* (010) CdZn3O4 surface (No. 31): r²SCAN+rVV10 ionization energy 5.6 eV
* NaCuO2 (P21/c), (100) surface: r²SCAN+U+rVV10 ionization energy 6.0 eV
* (0001) Rb2Ba5F12 surface (No. 166): r²SCAN+rVV10 ionization energy 4.9 eV
* (11-1) Cs2SnSe3 surface (No. 12): r²SCAN ionization energy 4.6 eV
* (3-2-12) NaSr6O6F surface (No. 148): r²SCAN ionization energy 3.7 eV
* (010) BeZnSi2As4 surface (No. 7): r²SCAN ionization energy 5.2 eV
* (20-1) GeAs surface (No. 12): r²SCAN ionization energy 5.2 eV
* (20-1) KTh2(PO4)3 surface (No. 15): r²SCAN ionization energy 7.2 eV
* (101) LiFePO4 surface (No. 62): r²SCAN ionization energy 3.2 eV
* (01-12) Ba3W2O9 surface (No. 167): r²SCAN ionization energy 6.3 eV
* (112) Sc4Zr3O12 surface (No. 2): r²SCAN ionization energy 6.7 eV
* (001) KTaP2 surface (No. 122): r²SCAN ionization energy 3.8 eV
* (121) BaGdO2F surface (No. 74): r²SCAN ionization energy 4.7 eV
* (110) AcO surface (No. 216): r²SCAN+rVV10 ionization energy 2.4 eV
* (11-20) Ba3TiSnS7 surface (No. 173): r²SCAN ionization energy 3.8 eV
* VO[BO2(OH)2] (P-1), (001) surface: r²SCAN+U+rVV10 ionization energy 7.0 eV